AgCu2HfSe4 [I-42m] | SevenNet-l3i5 (machine-learned potential) | c44: 17.27 GPa | Hill-averaged Poisson ratio: 0.392 | longitudinal sound velocity vl (polycrystalline): 3.413 km/s | polycrystalline transverse sound velocity: 1.436 km/s | Debye temperature from elastic constants: 166.1 K
tetragonal scandium cobalt carbide (ScCoC) [P4₂/mmc], spins alternating (001) planes | DFT (r2SCAN) (remark: doubtful: it includes the strain energy of another functional's geometry) | E − E(FM start): 89.86 meV per Co atom
hexagonal strontium lithium phosphide (SrLiP) [P6₃/mmc] | SCAN+rVV10 | formation energy from the elements: -1.2 eV/atom
cubic tungsten gold selenide (W₂AuSe₄) [Fd3̄m] | PET-OMat-S (machine-learned potential) | longitudinal sound velocity vl (polycrystalline): 3.303 km/s | polycrystalline transverse sound velocity: 1.110 km/s | Debye temperature from elastic constants: 133.6 K
rhombohedral Ag₆SbPTe₆ [R3m] | DFT (r2SCAN) | formation energy from the elements: 0.0 eV/atom
hexagonal Co-Cu compound CoCu₁₅ [P6̄m2] | DFT (r2SCAN) | N(E) within ~0.4 eV of EF: 0.425 states/eV per atom | spin polarisation of the electronic states near the Fermi level: -24.03 % | highest spin magnetic moment among all atomic sites: 1.922 μB
Cs2Rb2KCuSb2 [R-3m] | hybrid DFT (HSE06) | theoretical minimum direct energy gap: 1.453 eV | harmonic average of the effective mass of holes over crystal directions: 1.686 m0
tetragonal cobalt gold silicide (CoAu₇Si₂) [I4/mmm], on the lattice of CoPt7Si2 | DFT (LDA) | highest spin magnetic moment among all atomic sites: 1.528 μB